Within r²SCAN+rVV10, HgYCsTe₃ (Cmcm, #63) is found to have a ΔHf of -1.20 eV/atom. Mg5Hg3 (P63/mcm) was studied in r²SCAN+rVV10, where its ΔHf equals -0.23 eV/atom. Experiment gives it a formation enthalpy of -217 kJ/mol for Mg5Hg3 (298 K, Knudsen effusion mass spectrometry). BaPbW2O8 (I-4m2) was studied in r²SCAN, where its clamped-ion permittivity ε∞ computed with the r2SCAN functional equals 3.36. MoTe₄Br (P1̄, #2) was studied in rev-vdW-DF2, where its computed E_gap equals 0.72 eV. cesium tungstate (Pnma, #62) was studied in DD-r²SCANH with spin-orbit coupling, where its computed E_gap equals 8.52 eV. Within r²SCAN+D4, GeBrF (P2₁/c, #14) is found to have a total magnetic moment per atom of 0.00 Bohr magnetons per atom. ZrIn₂Cl₆ (Fm3̄m, #225) was studied in rev-vdW-DF2, where its density equals 3.58 g cm⁻³ and its decomposition energy (negative if stable) equals -52 meV per atom. calcium stannate (R3c, #161) was studied in r²SCAN, where its high-frequency dielectric constant ε∞ equals 3.90, its minimum optical phonon frequency at q = 0 equals 167 cm⁻¹, its maximum phonon frequency ω_max at Γ (with NAC) equals 736 cm⁻¹, its lowest polar phonon frequency equals 167 cm⁻¹ and its static birefringence Δn(0) equals 0.88. Within r²SCAN, KBF4 (F-43m) is found to have a total magnetic moment per atom of 0.00 Bohr magnetons per atom. Within r²SCAN, Ru₃Sc₃SiAs₂ (P6̄2m, #189) is found to have a total magnetic moment per atom of 0.00 Bohr magnetons per atom. Within r²SCAN, from the Fermi surface, Fe₂LuGe₂ (I4/mmm, #139) is found to have a mean free-carrier plasma frequency ωpl of 3.99 eV. Pb5Sb2Te5 (P3m1) was studied in r²SCAN+rVV10, where its V/N equals 33.7 Å^3/atom.